Calculated properties

With GGA-PBE, we obtain for La2Ni2Br [P-6m2] a magnetization M of 0.00 Bohr magnetons per atom. With r²SCAN+rVV10, we obtain for TlIrS2 [P63/mmc] a magnetization M of 0.00 Bohr magnetons per atom. With rev-vdW-DF2, we obtain for rock-salt CaS [Fm-3m] a magnetization M of 0.00 Bohr magnetons per atom. With r²SCAN+rVV10, we obtain for MgMn2P2 [P4mm] a magnetization M of 0.00 Bohr magnetons per atom. Calculations on FePdF6 [C2/m] with r²SCAN+U yield a magnetization M of 0.50 Bohr magnetons per atom. With r²SCAN, we obtain for LuNi2Al3 [P6/mmm] a magnetization M of 0.00 Bohr magnetons per atom. Calculations on BaCdSb2 [I4/mmm] with r²SCAN yield a magnetization M of 0.00 Bohr magnetons per atom. Calculations on beta-pyrochlore CsW2O6 with GGA-PBEsol yield a magnetization M of 0.11 Bohr magnetons per atom. Calculations on TmPt [Pm-3m] with GGA-PBE (remark: 4f moments left out) yield a magnetization M of 0.00 Bohr magnetons per atom. With LAK, we obtain for tristrontium diphosphide [P-3m1] a magnetization M of 0.00 Bohr magnetons per atom. With r²SCAN+rVV10, we obtain for dicesium chromium tetrachloride [Cmce] (remark: the magnetic order is undecided) a magnetization M of 0.57 Bohr magnetons per atom. With GGA-PBE, we obtain for GeIrI [Pca21] a magnetization M of 0.00 Bohr magnetons per atom. With GGA-PBE, we obtain for rubidium hexafluorozirconate [P-3m1] a magnetization M of 0.00 Bohr magnetons per atom. With r²SCAN+U, we obtain for iron monoxide [P4_2/mmc] a magnetization M of 0.00 Bohr magnetons per atom. Calculations on CaMn2As2 [P-3m1] with r²SCAN yield a magnetization M of 0.00 Bohr magnetons per atom. With r²SCAN, we obtain for Cs2ZnSiTe4 [I-42m] a magnetization M of 0.00 Bohr magnetons per atom.